Computed values

rVV10 predicts that Ge2H2Cl4 (space group P2_1/c) has an E_form of -0.65 eV per atom.